Calculated properties

## HfCuAl2 (space group P4/mmm), point defect V_Cu×, 32 atoms/cell
r2SCAN+SOC results
electronic DOS in a window of about ±0.4 eV centered on the Fermi energy: 0.367 states/eV per atom

## monoclinic niobium ditelluride
r2SCAN+SOC results
electronic DOS in a window of about ±0.4 eV centered on the Fermi energy: 0.436 states/eV per atom

## HfWO4(110) surface (space group I4_1md), 9.6 Å thin film
GGA-PBEsol results
electron affinity χ: 4.3 eV

## Mg3CdSn2O6 (space group Pm), point defect V_Mg× (site 1 of 3), 24-atom cell, μi = μi(pure element)
rVV10 results
defect formation enthalpy ΔHf: 4.1 eV

## Ti3Ru(010) surface (space group Immm), 4.4 Å thin film
r²SCAN results
workfunction: 4.2 eV

## SrCoO6At (space group P312), point defect O_i×, 27 atoms/cell
r²SCAN results
max. displacement of host atoms: 0.140 angstrom

## Sr3CaSe4 (space group Pm-3m), point defect Ag_Sr, site fraction 1/12
HSE results
remark: doubtful: the moment doesn't fit the electron count, so bands are partly filled on this k-mesh
calculated max. energy gap near EF: 2.622 eV
calculated HOMO-LUMO gap: 0.000 eV
total spin moment per cell: 0.524 μ_B
largest on-site spin moment: 0.081 μ_B

## ScPdAg (space group Cmcm)
r2SCAN+SOC results
electronic DOS in a window of about ±0.2 eV centered on the Fermi energy: 0.463 states/eV per atom

## TiNbWAl(110) surface (space group P4mm), 6.9 Å thin film
HSE results
workfunction: 4.7 eV

## FrNaH2(100) surface (space group P4/nmm), 13.5 Å thin film
r2SCAN+SOC results
ionization potential (IP): 3.8 eV

## Co2AgS4 (space group I41/amd), P substituting for S, 1 in 16
r²SCAN results
electronic DOS in a window of about ±0.4 eV centered on the Fermi energy: 0.462 states/eV per atom

## IrNiSi4 (space group R-3m), (11-20) surface, 3.9 Å film
SevenNet-l3i5 (machine-learned potential) results
E_surf: 1.2 J m⁻²